| Compound | Space group | Theory | Lowest optical phonon at the zone centre (negative if imaginary) [cm⁻¹] |
|---|---|---|---|
| SrFI | P6<sub>3</sub>/mmc, #194 | revPBE | 45.18 |